First-principles data

Ta2CrIr in P4/mmm, under biaxial strain of -2.4% in the (001) plane by LDA → theoretical band gap Eg 0.00 eV